Computed values

Co4 Pd1 Pt1 in R-3m | PBE (remark: doubtful) | density 10.70 g/cm³ | mean distance to the nearest neighbour 2.307 Å | lattice constant a 4.368 Å | lattice constant c 15.13 Å | mean distance from the Co site to its 8 nearest neighbours 2.531 Å
Pb1 Te2 Zn1 in I4/mcm | LDA | density of states within about 0.2 eV of the Fermi level 0.509 states/eV per atom